Calculated properties

When the reaction of [Ga(H2O)6]³⁺ with C2H4N4 in water to yield [Ga(C2H4N4)(H2O)5]³⁺ and H2O (ligand, in any protonation state: 3-amino-1,2,4-triazole) is calculated with r²SCAN-D4/SMD//B3LYP-D4 with 12 explicit outer waters (remark: the same calculation in ωB97M-V/SMD missed its lab check; the method's mean absolute error on like measurements is 1.9 log units), the log10 of the complex formation constant at 25 °C is 4.2. When the anation of [In(H2O)6]³⁺ by C2H2N3⁻ in aqueous medium to yield [In(C2H3N3)(OH)(H2O)4]²⁺ and H2O (ligand, in any protonation state: 1,2,4-triazole) is calculated with PBE0-D3(BJ)/SMD//B3LYP-D4 with 12 explicit outer waters (remark: the same calculation in ωB97M-V/SMD missed its lab check; the method's mean absolute error on like measurements is 2.2 log units), the log10 of the complex formation constant at 25 °C is 7.4. We ran LC-ωPBE-D3(BJ)/SMD//B3LYP-D4 with no outer waters on the ligand-exchange equilibrium [Co(C2H7NO)(H2O)4]²⁺ + C2H7NO ⇌ [Co(C2H7NO)2(H2O)2]²⁺ + 2 H2O in water (ligand, in any protonation state: ethanolamine) (remark: the same calculation in ωB97M-V/SMD missed its lab check; the method's mean absolute error on like measurements is 8.8 log units) and found that its log10 of the complex formation constant at 25 °C is 7.4. When the aqueous equilibrium [Zn(H2O)6]²⁺ + NCS⁻ ⇌ [Zn(NCS)(H2O)5]⁺ + H2O (ligand, in any protonation state: thiocyanate) is calculated with PBE0-D3(BJ)/SMD//B3LYP-D4 with 12 explicit outer waters (remark: the same calculation in ωB97M-V/SMD missed its lab check; the method's mean absolute error on like measurements is 2.2 log units), the log10 of the complex formation constant at 25 °C is 3.7.